Simulation summary

| crystal | space group | theory | result |
|---|---|---|---|
| CaPd2Zn3 | P6/mmm | r²SCAN | reflectivity for light of wavelength 450 nm 47 %; reflectivity for light of wavelength 550 nm 71 %; reflectivity for light of wavelength 633 nm 76 %; reflectivity for light of wavelength 650 nm 76 % |
| Ti5IrPt4 | P4/mmm | r²SCAN | V/N 15.3 Å³ per atom |